Mg-V-Ir-Ga compound MgVIr4Ga2 (space group P4/mmm, no. 123) | DFT-LDA | magnetic moment: 0.1 μB per atom